monoclinic Ti$_2$WAl$_3$ (P2/m) | PBEsol | DOS near E$_F$ (about ±0.4 eV): 0.603 states/eV per atom | Γ-point frequency of the computational cell's topmost phonon branch: 363.8 1/cm
tetragonal Zr$_2$Ge (P4/nmm) | PBEsol | DOS near E$_F$ (about ±0.4 eV): 0.694 states/eV per atom
orthorhombic V$_2$FeNi$_9$ (Immm) | PBEsol | DOS near E$_F$ (about ±0.4 eV): 0.995 states/eV per atom | spin polarization P close to the Fermi level: -9.08 % | Hill-averaged shear modulus G$_H$: 108.1 GPa | modulus of elasticity (Hill average): 281.0 GPa | Γ-point frequency of the computational cell's topmost phonon branch: 279.2 1/cm | highest spin moment of any atom: 2.731 μ_B
AlB2-type YB$_2$ | MS-PBEl | DOS near E$_F$ (about ±0.4 eV): 0.312 states/eV per atom
Au2SbTe (Cm) | N12 | DOS near E$_F$ (about ±0.4 eV): 0.444 states/eV per atom
L10 IrMn (P4/mmm), +1.8% shear strain between [110] and [001] | HSE06 | DOS near E$_F$ (about ±0.4 eV): 0.783 states/eV per atom | highest spin moment of any atom: 4.188 μ_B | E$_{strain}$: 1.679 meV atom⁻¹ | tangential stress: 2.065 GPa
monoclinic ordered IrSi$_{0.5}$Ge$_{1.5}$ (Pm) | PBEsol | DOS near E$_F$ (about ±0.4 eV): 0.386 states/eV per atom | Hill-averaged shear modulus G$_H$: 75.01 GPa | modulus of elasticity (Hill average): 194.5 GPa | Γ-point frequency of the computational cell's topmost phonon branch: 415.7 1/cm | ΔE$_{mix}$ vs. Pnnm IrGe$_2$ and Pnnm IrSi$_2$: -3.316 meV atom⁻¹ | Poisson's ratio ν$_H$ in the Hill approximation: 0.296
orthorhombic ordered Ba$_{0.5}$Sr$_{0.5}$NiSi (Imma) | AM05 | DOS near E$_F$ (about ±0.4 eV): 0.698 states/eV per atom
rhombohedral CoAl (R$\bar{3}$m) | TM | DOS near E$_F$ (about ±0.4 eV): 0.472 states/eV per atom
rhombohedral ZrTi$_4$VN$_6$ (R3) | PBEsol | DOS near E$_F$ (about ±0.4 eV): 0.434 states/eV per atom | Hill-averaged shear modulus G$_H$: 154.8 GPa | modulus of elasticity (Hill average): 394.9 GPa | second-order elastic constant C$_{11}$: 555.0 GPa | second-order elastic constant C$_{12}$: 173.5 GPa | second-order elastic constant C$_{13}$: 136.4 GPa
tetragonal Zr$_2$CuAs$_3$ (P$\bar{4}$m2) | PBEsol | DOS near E$_F$ (about ±0.4 eV): 0.450 states/eV per atom | Γ-point frequency of the computational cell's topmost phonon branch: 258.5 1/cm
LaCl (C2/m) | HSE12s | DOS near E$_F$ (about ±0.4 eV): 1.002 states/eV per atom
orthorhombic TiRh$_2$Si (Fmmm) | OFR2 | DOS near E$_F$ (about ±0.4 eV): 0.495 states/eV per atom
monoclinic Nb$_8$NiRu$_3$ (C2/m) | r²SCAN | DOS near E$_F$ (about ±0.4 eV): 0.926 states/eV per atom | Γ-point frequency of the computational cell's topmost phonon branch: 252.0 1/cm
tetragonal CrRh$_4$CuGa$_2$ (P4/mmm), at 10 GPa | PBEsol | DOS near E$_F$ (about ±0.4 eV): 0.632 states/eV per atom | Γ-point frequency of the computational cell's topmost phonon branch: 292.3 1/cm | highest spin moment of any atom: 2.252 μ_B
hexagonal ordered LaAg$_3$Al$_{0.5}$Ga$_{1.5}$ (P$\bar{6}$m2), on the lattice of Sr2Ag6AlGa3 | PBEsol | DOS near E$_F$ (about ±0.4 eV): 0.591 states/eV per atom
monoclinic ZrZn$_5$ (P2/m) | PBEsol | DOS near E$_F$ (about ±0.4 eV): 0.387 states/eV per atom | Γ-point frequency of the computational cell's topmost phonon branch: 233.1 1/cm
orthorhombic ordered Ta$_{2.5}$Nb$_{1.5}$Au (Amm2) | HSE06 | DOS near E$_F$ (about ±0.4 eV): 0.779 states/eV per atom | ΔE$_{mix}$ vs. Fmmm Ta$_4$Au and Fmmm Nb$_4$Au: -3.630 meV atom⁻¹
monoclinic SrLaPt$_4$ (C2/m) | vdW-DF2 | DOS near E$_F$ (about ±0.4 eV): 0.607 states/eV per atom
C16 Zr2Ni (I4/mcm) | LDA | DOS near E$_F$ (about ±0.4 eV): 1.165 states/eV per atom
tetragonal Co$_2$Pt$_3$Cu (P4/mmm) | mTASK | DOS near E$_F$ (about ±0.4 eV): 0.668 states/eV per atom | spin polarization P close to the Fermi level: -55.12 % | highest spin moment of any atom: 2.311 μ_B
monoclinic PtRhCu$_{10}$ (C2/m) | r2SCAN+D3(BJ)-ATM | DOS near E$_F$ (about ±0.4 eV): 0.403 states/eV per atom
monoclinic ordered Mg$_{1.5}$Zn$_{0.5}$CuO$_3$ (Pm) | LDA | DOS near E$_F$ (about ±0.4 eV): 0.167 states/eV per atom
orthorhombic TiV$_2$Mn (Immm) | r2SCAN-L | DOS near E$_F$ (about ±0.4 eV): 1.039 states/eV per atom